{"formula": "uncoated RuO2(110) substrate", "case": "ordered monolayer of the thiol C6H6S (R-SH → RS* + H*, R = phenyl, H* on a surface anion)", "xc": "r²SCAN+rVV10 on rev-vdW-DF2 geometries", "remark": "not checked against measurements; r2SCAN+rVV10's magnetism here may be an artefact; a small difference, which magnifies errors; at one density or more, without spin, though the layer may be magnetic", "reaction energy ΔEr per molecule inserted into the monolayer (from 2.55 to 3.40 molecules/nm², negative if downhill) [eV]": -1.4, "reaction energy ΔEr per molecule inserted into the monolayer (from 3.40 to 5.10 molecules/nm², negative if downhill) [eV]": -1.7}
{"formula": "hydrogen-terminated AlN(000-1) surface", "case": "neutral B atom on Al's site, H adatoms at 0.75 per surface atom, 1.00 nm² cell", "xc": "r²SCAN+rVV10", "mean distance from B in the second atomic layer to its bonded host neighbours [angstrom]": 1.63, "⟨d(B–host)⟩, layer 4 [angstrom]": 1.67, "mean bond length ⟨d(B–host)⟩ for B at a site in the 6th atomic layer [angstrom]": 1.68}
{"formula": "amorphous gallium-zinc oxide (1:1 Ga:Zn)", "case": "Zn atom (with a share of the trapped electrons; neighbours O at 1.96, 2.08 and 2.09 Å; nearest metal Zn at 2.39 Å; 1.78 Å from the defect) at an O vacancy holding one H (charge -1; as H on metal; the missing O was bonded to 1 Ga and 3 Zn; nearest metals Zn at 1.7 Å, Ga at 1.7 Å, Zn at 1.8 Å, Zn at 2.1 Å and Zn at 3.7 Å)", "xc": "DFT (r2SCAN)", "remark": "not checked against measurements; a learned potential made the glass; it may ionize in a larger cell; metals trap two of the electrons; without the cell's charged background, about 0.2 eV higher per unit of positive charge; with the core hole its sign may differ", "Zn 1s binding energy shift without final-state effects, relative to the Zn average in the defect-free film [eV]": 0.15, "ΔEB(Zn 1s, initial state) with respect to the same site in the defect-free cell [eV]": 0.17}
{"formula": "m-zirconium oxide", "case": "substitutional Pd impurity at the Zr site, charge +2, spin 1, about C1 symmetry, nucleus: O with 4 Zr at 2.16 to 2.33 Å, 3.99 Å from the atom with the most spin", "xc": "r²SCAN on HSE06 geometries", "remark": "a lower, rearranged state exists", "quadrupolar coupling constant χ of oxygen-17 [MHz]": -0.83, "local spin population from Voronoi analysis [electrons]": 0.031}
{"formula": "aluminium antimonide", "sg": "#216", "case": "Sb_Al at the Al core of the 30° Shockley partial dislocation, Burgers vector 1/6⟨112⟩, line along ⟨110⟩, glide plane (111), core structure: glide set, with its core atoms paired along the line, one defect per 17.5 Å of line", "xc": "DFT (r2SCAN)", "remark": "this method missed its lab check in Si; includes the potential of a charged line, which depends on the cell", "defect–dislocation binding energy for q = +1, positive for attraction [eV]": 1.10, "defect–dislocation binding energy for q = +2, positive for attraction [eV]": 1.45}
{"formula": "amorphous indium-gallium oxide (1:5 In:Ga)", "case": "O atom (bonded to 2 Ga; 2.83 Å from the defect) at an O vacancy holding one H (charge -1; as H on metal; the missing O was bonded to 1 In and 2 Ga; nearest metals Ga at 1.8 Å, In at 2.1 Å, Ga at 2.1 Å, Ga at 3.4 Å and Ga at 3.6 Å)", "xc": "HSE06 on r²SCAN geometries", "remark": "such values missed their lab check; a learned potential made the glass; metals trap two of the electrons, and in HSE06 such forms are almost never as stable as charge +1", "¹⁷O NMR quadrupolar coupling parameter C_Q [MHz]": -5.22}
{"formula": "bixbyite yttrium(III) oxide", "case": "substitutional Ca impurity at the Y site, charge 0, spin 1/2, on the Y site with 6 O at a mean 2.28 Å, about C1 symmetry, nucleus: Ca with 6 O at 2.29 to 2.52 Å, part of the defect, 2.52 Å from the atom with the most spin", "xc": "hybrid DFT (HSE06)", "remark": "a lower, rearranged state exists; the isotropic part lacks core polarization", "isotropic hyperfine coupling constant a_iso of ⁴³Ca [MHz]": 1.03, "anisotropic ⁴³Ca hyperfine constant b (A∥ = a + 2b) [MHz]": -0.67}
{"formula": "reaction Ni(dmap)2(g) + 3 SiH2Cl2(g) → NiSi(s) + Hdmap(g) + CH3N(CH3)CH2C(CH3)O(g) + 2 SiHCl3(g) + 2 H2(g)", "case": "Hdmap: 1-dimethylamino-2-propanol, dmap: 1-dimethylamino-2-propoxide", "xc": "RPBE//rev-vdW-DF2", "remark": "this method missed its lab check, putting depositions too far uphill", "ΔE_rxn (electronic) [eV]": -1.52, "thermodynamic driving force as ΔG of reaction at 200 °C, each gas at 1 bar [eV]": -3.19, "thermodynamic driving force as ΔG of reaction at 300 °C, each gas at 1 bar [eV]": -3.50, "thermodynamic driving force as ΔG of reaction at 400 °C, each gas at 1 bar [eV]": -3.82}
{"formula": "quartz (silicon(IV) oxide)", "sg": "#154", "case": "O self-interstitial paired with a substitutional P impurity at the Si site, total magnetic moment 1 μB for q = 0 and 0 μB for q = -1, metastable configuration at q = 0", "xc": "DD-r²SCAN", "remark": "such values missed their lab check", "reorganisation energy λ for q = 0, starting at the q = -1 equilibrium geometry [eV]": 2.32, "S (q = 0, from the q = -1 geometry)": 67, "effective harmonic phonon energy of the q = 0 potential energy curve in the 0/-1 configuration coordinate diagram [meV]": 31, "reorganisation energy λ for q = -1, starting at the q = 0 equilibrium geometry [eV]": 2.26, "S (q = -1, from the q = 0 geometry)": 44, "effective harmonic phonon energy of the q = -1 potential energy curve in the 0/-1 configuration coordinate diagram [meV]": 46}
{"formula": "the gas-phase protolysis RhClF2 + HF → RhF3 + HCl", "xc": "ωB97X-D3(BJ)", "reacting Rh-Cl bond length in reactant 1 [angstrom]": 2.18, "MBO of the reacting Rh–Cl bond in reactant 1": 1.10, "Hirshfeld atomic charge on rhodium in reactant 1 [e]": 0.65, "separation between the H and F atoms of the second reactant's reacting bond [angstrom]": 0.93, "Mayer bond order in reactant 2 of the H–F bond involved in the reaction": 0.97}
{"formula": "bare La2O3(0001) in its hexagonal polymorph", "case": "ordered monolayer of the carboxylic acid C13H26O2 (R-COOH → RCOO* + H*, R = dodecyl, H* on a surface anion), 2.99 × 10¹⁴ molecules/cm², 2 per cell", "xc": "rev-vdW-DF2", "remark": "not checked against measurements; includes a rearrangement of the surface", "reaction energy per molecule relative to the uncoated surface and gas-phase molecules (negative = favorable) [eV]": -2.73, "reaction energy per unit area relative to the uncoated surface and gas-phase molecules (negative = favorable) [eV/nm²]": -8.2}
{"formula": "first-order saddle point on the gas-phase protolysis pathway from SiH3N(CH3)2 + H2O2 to SiH3OOH + HN(CH3)2", "case": "on the S = 0 spin surface", "xc": "ωB97X-D3(BJ)", "length of the Si-N bond being cleaved [angstrom]": 1.85, "MBO(Si–N) for the breaking bond": 0.81, "length of the H-O bond being cleaved [angstrom]": 1.32, "MBO(H–O) for the breaking bond": 0.40, "d(Si–O) of the forming bond [angstrom]": 2.25, "Mayer's bond order for the nascent silicon-oxygen bond": 0.37}